Calculated properties

* NpAl3 [Pm-3m]: r2SCAN net moment 0.00 μB/atom
* MoSe2 containing 10^18 As atoms/cm³, grown at 1100 °C and anion richness 0.1 (0 = anion-poor, 1 = anion-rich): VASP (PBEsol with hybrid band edges) log10 of the holes per cm³ 16.70, acceptor level 0.225 eV, log10 of the solubility per cm³ 19.52, supersaturation -0.516 eV